{"formula": "clean RuAl(110)", "case": "surface Al atom (bonded to 6 Ru and 4 Al, and to Cl of the adsorbate; level with the adsorbate-free surface's top heavy atom) beside reacted BCl3 (split into BCl2 (on Ru) and Cl (on Al and Ru)), areal coverage of 1.00 per square nanometer", "xc": "RPBE ΔSCF on r2SCAN+rVV10 geometries", "remark": "its lab check passed, but had no case like this; other products may be lower", "Al 2p3/2 BE shift from the substrate signal [eV]": 0.91}
{"formula": "zinc- and tungsten-codoped wurtzite AlN, with 6.25% and 2.08% of cation sites occupied, respectively", "case": "fully relaxed Al44Zn3WN48 supercell, one special quasi-random structure", "xc": "HSE06", "remark": "the same calculation in r2SCAN+rVV10 missed its lab check", "basal-plane high-frequency permittivity ε_∞,11, 3 ∥ c": 4.33, "out-of-plane optical dielectric constant (parallel to c)": 4.55}
{"formula": "Co(tmeda)(C2H5)Cl adsorbed on Al/Co-terminated CoAl(110)", "case": "tmeda: tetramethylethylenediamine", "xc": "RPBE//rev-vdW-DF2", "remark": "the same calculation in rev-vdW-DF2 missed its lab check; the program warned about an electronic state; some starts fell apart, so it may be short-lived", "E_form (ref. Co(s), CH4(g), NH3(g), HCl(g), H2(g)) [eV]": 9.64}
{"formula": "isolated system of one neutral nickel atom and one neutral lead atom", "case": "pair energy minus the sum of the isolated-atom energies, lowest state found", "xc": "scalar-relativistic CCSD(T)", "remark": "not checked against measurements; lacks spin-orbit coupling, which matters here; less sure, as one determinant describes the pair poorly", "interatomic potential at 1.2 Å [eV]": 77.27, "interatomic potential at 1.3 Å [eV]": 48.92, "interatomic potential at 1.4 Å [eV]": 31.19, "interatomic potential at 2.2 Å [eV]": -1.686}
{"formula": "amorphous In-Zn-O with In:Zn = 1:3", "case": "O atom (bonded to 1 In and 3 Zn; 3.07 Å from the defect) at an O vacancy holding one H (charge +1; as H on metal; the missing O was bonded to 1 In and 3 Zn; nearest metals Zn at 1.7 Å, In at 2.1 Å, Zn at 2.2 Å, Zn at 2.5 Å and Zn at 3.1 Å)", "xc": "r²SCAN", "remark": "such values missed their lab check; a learned potential made the glass", "C_Q(¹⁷O) [MHz]": 1.87, "quadrupolar asymmetry": 0.80}
{"formula": "AlN(10-10), with one NH2 on each top Al and one H on each top N", "case": "band of the symmetric N-H stretch of weakly hydrogen-bonded NH2 bonded to Al (4 modes per cell) at the reacting site before the step N-H* + Hf(NMe2)4 → N-Hf(NMe2)3* + HNMe2, 0.9 nm² cell", "xc": "PBEsol", "⟨d⟩ of the stretching bonds [Å]": 1.029}
{"formula": "2,2,6,6-tetramethyl-3,5-heptanedione (enol) adsorbed on bare Co(0001)", "case": "adsorbed as the whole molecule, 0.68 per square nanometre", "xc": "rev-vdW-DF2", "minimum C-Co distance between adsorbate C and surface Co [Å]": 2.01}
{"formula": "gas-phase dissociation GeCl3(NEtMe) → GeCl2(NEtMe) + Cl", "xc": "PBE0-D3(BJ)//ωB97X-D3(BJ)", "remark": "not checked against measurements", "bond cleavage energy at 0 K [eV]": 3.69}